Q: What does HSE06 give for N on O's site in amorphous InGaZnO4 (cooled at 270 K/ps) (at an O site originally bonded to Ga at 1.89 Å, Zn at 2.04 Å, Zn at 2.04 Å, Zn at 2.10 Å) (remark: a learned potential made the glass; not checked against measurements, and a related check on crystals missed; the RPA puts such levels lower in energy; one site in one model; may include the glass's own relaxation)?
A: The transition level below conduction band (+1/-1) is 0.67 eV.

Q: What does RPBE//rev-vdW-DF2 give for atomic O adsorbed on Ru(0001) precovered with 2.5 acac per nm² (1.59 nm² cell, acac: acetylacetonate) (remark: the same calculation in rev-vdW-DF2 missed its lab check on clean surfaces)?
A: The formation energy (against H2O(g) and H2(g)) is -0.31 eV.

Q: What does r²SCAN give for an O vacancy with added F near the interface of amorphous SiO2 on amorphous InGaZnO4 (model 2) (0.5 Å into the amorphous InGaZnO4 from interface 2) (remark: one site in one model; not checked against measurements)?
A: The binding energy (positive if bound) relative to a free F atom (charge +1 before and after) is 6.85 eV.

Task: estimate the RPBE//r2SCAN+rVV10 result for the reaction SiHCl3(g) → SiHCl2* + Cl* (dissociative adsorption; the two halves go to the two atoms of one dimer) at whichever two nearby dimer atoms give the lowest path (bare Si and bare Si) on clean Si(001)-2×1 at an in-plane strain of −3.0% (2.22 nm² surface cell) (remark: r2SCAN+rVV10 missed its lab check on barriers).
Answer: activation barrier (from the adsorbed state) 0.29 eV, transition-state energy (relative to the separated reactants) 0.46 eV, reverse barrier 1.86 eV and overall barrier (largest rise from any state to a later one) 0.46 eV

Task: estimate the HISS + one-dimensional multiphonon theory with HSE06 coupling result for a defect pair of a zirconium-for-hafnium substitution and an oxygen vacancy defect (Zr_Hf–Vac_O) in monoclinic HfO₂ (P2₁/c) (O site surrounded by 4 Hf atoms averaging 2.20 Å away, m_tot(q = 0) = 0 μB, m_tot(q = -1) = 1 μB) (remark: such values missed their lab check badly, and real capture can be far faster).
Answer: direct multiphonon capture cross-section at 300 K (electron capture at charge 0) 1.4e-14 cm²

Task: estimate the optB88-vdW//r2SCAN+rVV10 result for the reaction Ru(dmbd)(CO)3 → Ru(dmbd)(CO)2* + CO (Ru(dmbd)(CO)3 = tricarbonyl(2,3-dimethylbutadiene)ruthenium) at a full inhibitor layer of butylphosphonic acid (bound by BuPO3H2 + OH* → PC4H10O3* + H2O; 3.4 per nm²), less one molecule per cell, on amorphous SiO2 with 4.1 OH per nm² (1.45 nm² cell) (remark: not checked against measurements; a spectator ligand has slipped on or left its metal; one patch of a glass that a learned potential made; the slab has a lower form).
Answer: reaction energy (from the separated reactants to the separated products) 1.57 eV

Q: What does RPBE on rescaled rev-vdW-DF2 geometries give for one As-for-Si substitution 4.4 Å deep in C54-type TiSi₂(111) with Si termination (lattice parameters a < b < c) (remark: the same calculation in rev-vdW-DF2 missed its lab check on pure metals; the clean surface is partly reconstructed)?
A: The substitution energy (As taken from gaseous AsH3 minus 3/2 H2, Si returned to solid Si) is -0.17 eV.

Q: What does r²SCAN give for Ti on Si's site in beta-Si3N4 (P63/m) (in its lowest form at each charge) (remark: not checked against measurements)?
A: The relaxation volume (charge 0) is 7.2 Å³, the slope of the formation energy with tensile biaxial strain in the (001) plane (charge 0) is -141 meV/%, the slope of the formation energy with tensile strain under uniaxial stress along [100] (charge 0, minimum over orientations) is -70 meV/% and the slope of the formation energy with tensile strain under uniaxial stress along [100] (charge 0, maximum over orientations) is -22 meV/%.

Task: estimate the r2SCAN+rVV10//rev-vdW-DF2 result for Rh(cyclo[CCHCHCHCH])(C2H4)2 adsorbed on Al/Rh-terminated RhAl(110) (remark: the same calculation in rev-vdW-DF2 missed its lab check).
Answer: formation energy (against Rh(s), CH4(g) and H2(g)) 9.91 eV

Task: estimate the ωB97M-V//ωB97X-D3(BJ) result for the gas-phase dissociative electron attachment e⁻ + Se(CF3)2 → Se(CF3) + CF3⁻ (remark: not checked against measurements).
Answer: thermochemical threshold energy at 0 K 0.88 eV

Q: What does r2SCAN+rVV10 give for a substrate-free ZrO₂ film with a thickness of 8 cation layers, cut parallel to the (011) plane of the polar Pca21 crystal (polarization along c, H₂O adsorbed on both sides, 4 per side per 38 Å² surface cell) (remark: not checked against measurements)?
A: The mean bond length of O bound to 3 cations (at the polarization's positive face) is 2.09 Å, the mean Bader charge of O bound to 3 cations (at the polarization's positive face) is -1.31 e, the mean bond length of OH bound to 1 cation (at the polarization's positive face) is 2.12 Å, the mean Bader charge of OH bound to 1 cation (at the polarization's positive face) is -0.70 e, the mean bond length of OH bound to 2 cations (at the polarization's positive face) is 2.19 Å and the mean Bader charge of OH bound to 2 cations (at the polarization's positive face) is -0.72 e.

Q: What does HSE06 on r2SCAN geometries give for an O atom (bonded to 4 Zn; 2.75 Å from the defect) at an O vacancy holding one H (charge -1; as H on metal; the missing O was bonded to 1 In, 1 Ga and 2 Zn; nearest metals Zn at 1.6 Å, In at 2.0 Å, In at 2.2 Å, Zn at 2.3 Å and Ga at 3.0 Å) in amorphous oxide with a metal composition of In:Ga:Zn = 4:2:3 (remark: such values missed their lab check; a learned potential made the glass; it may ionize in a larger cell; metals trap two of the electrons, and in HSE06 such forms are almost never as stable as charge +1)?
A: The quadrupole coupling C_Q of ¹⁷O is 0.52 MHz.

Q: What does PBEsol give for the coincidence interface of Al(111) with N-terminated TiN(111) (matched at 13:12 surface cells, rotated by 16.1°, TiN strained by -1.7% and -1.7%) (remark: not checked against measurements; an idealized interface; the clean interface may be only metastable)?
A: The work of cleaving inside the Al, leaving its interfacial layer attached is 2.18 J/m².

Q: What does r²SCAN give for w-GaN with 8.33% As on the anion sublattice (variable-cell relaxation to zero stress, Ga₄₈N₄₄As₄ supercell) (remark: not checked against measurements)?
A: The lattice constant a is 3.250 Å and the lattice constant c is 5.293 Å.

Task: estimate the PBEsol result for the Ti_5 cluster on a 1T-HfS₂ monolayer (unreacted with the surface) (remark: the same calculation in r2SCAN+rVV10 missed its lab check).
Answer: energy of the heaped or upright form less the flat-lying form 0.54 eV

Q: What does harmonic transition-state theory on RPBE//rev-vdW-DF2 give for the elementary step C₂H₅* + * → C₂H₄* + H* on Mo(321)?
A: The log10 of the forward rate constant in s⁻¹ (200 °C) is 11.7, the log10 of the forward rate constant in s⁻¹ (300 °C) is 12.0, the log10 of the forward rate constant in s⁻¹ (400 °C) is 12.1 and the log10 of the backward rate constant in s⁻¹ (300 °C, per site at unit coverages) is 11.6.